the aqueous equilibrium [AsO(OH)3] ⇌ [AsO2(OH)2]⁻ + H⁺
functional: ωB97M-V/SMD//B3LYP-D4 with 12 explicit outer waters plus a DLPNO-CCSD(T) correction found without them
remark: the same calculation in ωB97M-V/SMD missed its lab check; the method's mean absolute error on like measurements is 1.9 log units
acid dissociation exponent at 25 °C: 3.8

the aqueous equilibrium [MoOF(OH)2(H2O)2] ⇌ [MoOF(OH)3]⁻ + H2O + H⁺
functional: LC-ωPBE-D3(BJ)/SMD//B3LYP-D4 with no outer waters and a literature proton hydration energy
remark: the same calculation in ωB97M-V/SMD missed its lab check; the method's mean absolute error on like measurements is 4.1 log units
acid dissociation exponent at 25 °C: 1.5